{"formula": "ordered In0.25Ga0.25Al0.5N", "sg": "Cm, No. 8", "xc": "PET-OMAD-S (machine-learned potential)", "remark": "without LO-TO splitting", "top zone-centre optical mode [cm⁻¹]": 702}
{"formula": "ZrSn2O6", "sg": "P-31m, No. 162", "xc": "GGA-PBEsol", "remark": "doubtful", "hole conductivity effective mass (directional harmonic mean) [mₑ]": 1.257}